Simulation summary

According to DFT (r2SCAN), pilsenite (Bi4Te3) (R-3m) has a lattice constant a of 4.469 Å and a c of 43.65 Å. Experiment gives it a = 4.446, c = 41.94 Å (pilsenite, X-ray diffraction).